Computed values

At the r2SCAN level, the (0001) face of TlRh<sub>2</sub>O<sub>4</sub> in R-3m, no. 166 shows a surface formation energy of 0.13 J/m². According to r2SCAN, Ag<sub>2</sub>Mg<sub>2</sub>O<sub>3</sub> in R-3m, no. 166 (face: (0 0 1)) has an A({001})/A<sub>total</sub> from the Wulff construction of 2 %. According to r2SCAN, LuCuSe2 in Pnma has a density ρ of 7.32 g/cm³, an energy relative to the most stable decomposition products of 17 meV/atom and a cohesive energy per atom of 4.67 eV atom⁻¹. In the lab, LuCuSe2 (trigonal, P-3) shows a density of 7.35 g/cm³ (X-ray). At the r2SCAN+rVV10 level, HfGeSe<sub>4</sub> in P2<sub>1</sub>/c, no. 14 shows a magnetic moment per atom of 0.00 μ_B/atom. According to r2SCAN, CrW<sub>5</sub>O<sub>18</sub> in P2<sub>1</sub>, no. 4 has a ΔE<sub>f</sub> of -2.18 eV atom⁻¹. According to r2SCAN+U, CuTa<sub>16</sub>Mo<sub>7</sub>O<sub>48</sub> in C2/m, no. 12 has a density ρ of 8.53 g/cm³ and an energy relative to the most stable decomposition products of 149 meV/atom. At the HSE06 with spin-orbit coupling level, Na<sub>2</sub>CuSb in Cmcm, no. 63 shows a theoretical band-gap energy of 0.96 eV. According to r2SCAN+rVV10, Cu<sub>2</sub>HgSnSe<sub>2</sub>S<sub>2</sub> in C2, no. 5 has a density ρ of 6.14 g/cm³, an energy relative to the most stable decomposition products of 25 meV/atom, a cohesive energy per atom of 3.36 eV atom⁻¹ and a total DOS at the Fermi energy of 0.00 per eV per atom. At the HSE06 level, SrCo<sub>2</sub>F<sub>6</sub> in P-31m, no. 162 shows a theoretical E<sub>g</sub>^dir of 5.08 eV, a density ρ of 4.07 g/cm³ and an energy relative to the most stable decomposition products of 10 meV/atom. At the HSE06 level, KCu<sub>2</sub>NbS<sub>4</sub> in Ama2, no. 40 shows a ΔE<sub>f</sub> of -0.97 eV atom⁻¹. According to r2SCAN, Sc<sub>2</sub>Zr<sub>3</sub>S<sub>9</sub> in R-3m, no. 166 has a clamped-ion permittivity ε<sub>∞</sub> computed with the r2SCAN functional of 7.69. According to r2SCAN+rVV10, K2SiAs2 in Ibam has a shear elastic modulus of 12 GPa and a modulus of elasticity of 31 GPa. At the r2SCAN level, ordered Rb<sub>0.5</sub>Na<sub>0.5</sub>HoO<sub>2</sub> in P-6m2, no. 187 shows a V/N of 15.3 Å3/atom. According to r2SCAN, Y<sub>8</sub>AlSi<sub>2</sub>O<sub>16</sub>(AsO<sub>4</sub>) in P1, no. 1 has a V/N of 13.7 Å3/atom. According to r2SCAN+rVV10, the (101) face of LiBi<sub>3</sub>O<sub>8</sub> in Immm, no. 71 has a surface formation energy of 0.67 J/m². At the r2SCANh level, Fe<sub>4</sub>Sb<sub>2</sub>O<sub>9</sub> in Pbam, no. 55 shows a magnetic moment per atom of 0.00 μ_B/atom. According to HSE06, Ta<sub>2</sub>O<sub>5</sub> in P2/m, no. 10 has a theoretical band-gap energy of 3.78 eV. When Ta2O5 (phase not stated) is measured, the band gap is 4.2 eV (300 K). At the r2SCAN level, Sr<sub>12</sub>BiV<sub>7</sub>O<sub>32</sub> in P1, no. 1 shows a shear elastic modulus of 36 GPa and a modulus of elasticity of 95 GPa. At the r2SCAN level, the (10-10) face of Nb<sub>3</sub>GaSi<sub>5</sub> in P3<sub>1</sub>21, no. 152 shows a surface formation energy of 2.08 J/m². At the r2SCAN level, a Cu interstitial in CrZr<sub>2</sub>O<sub>4</sub>(AsO<sub>4</sub>)<sub>2</sub> in Pbcn, no. 60 (remark: may include the filling of a band) shows a Cu binding energy (one added atom) of -0.46 eV. At the RPBE level, the (210) face of WCoB in Pnma, no. 62 (remark: on (210), next to Co and W) shows a RPBE energy barrier for dissociative chemisorption of N<sub>2</sub>(g) of 0.91 eV. At the a learned potential, harmonic, on a structure that the potential relaxed and DFT didn't level, CsHf<sub>6</sub>Zr<sub>3</sub>N<sub>12</sub> in P31m, no. 157 shows a frequency of the softest zone-centre optic mode with a machine-learning interatomic potential (negative when imaginary) of 27 cm^-1, a ML-potential frequency of the top Gamma-point phonon excluding the LO shift of 706 cm^-1, a MLIP-predicted frequency of the softest cell-doubling mode (negative for an unstable mode) of 7 cm^-1, a largest imaginary phonon frequency from a machine-learning potential (given as negative, 0 if none) of 0 cm^-1, a maximum phonon frequency (machine-learning potential) of 730 cm^-1 and a MLIP-predicted mean phonon wavenumber of 344 cm^-1. At the r2SCAN+rVV10 level, ordered Mg<sub>0.5</sub>Zn<sub>1.5</sub>GaSbN<sub>4</sub> in P1, no. 1 shows a shear elastic modulus of 79 GPa and a modulus of elasticity of 204 GPa. According to r2SCAN+rVV10, LiSb2Te2 in Cm has a density ρ of 5.67 g/cm³, an energy relative to the most stable decomposition products of 49 meV/atom and a cohesive energy per atom of 2.81 eV atom⁻¹.